DFT results

Q: What does vdW-DF2 give for W6Mo3Cr3C7N5 (space group P1) (remark: doubtful: it includes the strain energy of another functional's geometry)?
A: The enthalpy of mixing ΔH_mix from the P-62m end members W2MoCrN4 and W2MoCrC4 is -44.35 meV atom⁻¹.